Compound; Space group; Case; Functional; Remark; Result; expt.
Br₈Cs₄FeLi; P4/mmm; V_Br⁰ (next to 1 Li), 28 atoms per supercell; WC; doubtful: the moment doesn't fit the electron count, so bands are partly filled on this k-mesh; "calculated max. energy gap near E_F 0.863 eV; calculated energy of the lowest unoccupied state relative to the highest occupied state 0.000 eV"; -
GeO₈SiSn₂; C2/m; Ge_Sn⁰, 36 atoms per supercell; HSE06@PBE; -; "calculated max. energy gap near E_F 3.186 eV; calculated energy of the lowest unoccupied state relative to the highest occupied state 3.186 eV"; -
Ge₂HfO₈Zr; I-4; V_Ge⁰ (site 2 of 2), 24 atoms per supercell; HSE06@PBE; -; "calculated max. energy gap near E_F 3.287 eV; calculated energy of the lowest unoccupied state relative to the highest occupied state 2.208 eV; total spin magnetic moment of the cell 4 μB; highest spin magnetic moment among all atomic sites 0.452 μB"; -
Sc4InN5; R-3m; neutral In-on-Sc antisite (site 2 of 2), 30-atom cell; WC; -; "calculated max. energy gap near E_F 0.786 eV; calculated energy of the lowest unoccupied state relative to the highest occupied state 0.786 eV"; -
Al₄AsP₂Sb; Pmm2; Si_As, 1-in-4 replacement; PBE; -; "calculated max. energy gap near E_F 0.367 eV; calculated energy of the lowest unoccupied state relative to the highest occupied state 0.000 eV"; -
AsIn₅P₄; Cm; V_In⁰ (site 5 of 5), 30 atoms per supercell; PBE+D3; doubtful: the moment doesn't fit the electron count, so bands are partly filled on this k-mesh; "calculated max. energy gap near E_F 0.304 eV; calculated energy of the lowest unoccupied state relative to the highest occupied state 0.000 eV"; -
Al₂As₂GaP; P3m1; (0001) biaxial strain ε_∥ = +1.5%, ordered-cell indexing; PBE; -; "calculated max. energy gap near E_F 0.862 eV; calculated energy of the lowest unoccupied state relative to the highest occupied state 0.862 eV"; -
Ag₂GaInS₄; I-4; V_In⁰, 32 atoms per supercell; PBEsol; -; "calculated max. energy gap near E_F 0.685 eV; calculated energy of the lowest unoccupied state relative to the highest occupied state 0.000 eV"; -
matlockite-type BaClH; -; -; PBE; -; "calculated max. energy gap near E_F 3.234 eV; calculated energy of the lowest unoccupied state relative to the highest occupied state 3.234 eV"; -
wurtzite BP; -; -; PBE+D3; -; "calculated max. energy gap near E_F 1.134 eV; calculated energy of the lowest unoccupied state relative to the highest occupied state 1.134 eV"; BP (phase not stated): band gap 2.1 eV (approximate value)
Ga4Se3S; P3m1; neutral Li interstitial, 32-atom cell; LDA; -; "calculated max. energy gap near E_F 0.801 eV; calculated energy of the lowest unoccupied state relative to the highest occupied state 0.000 eV"; -
CdMgTe₂; R3m; vanadium replacing cadmium, 1-in-7 replacement; r2SCAN; doubtful; calculated max. energy gap near E_F 0.937 eV; -